{"formula": "Cl on the Sc site at the Σ5 (210)[001] symmetric tilt grain boundary of L1_2 Al3Sc", "case": "0.89 solutes per nm² of boundary", "xc": "PBEsol", "remark": "not checked against measurements", "minimum E_seg with respect to an equivalent bulk Al3Sc site (negative if bound) [eV]": -0.99}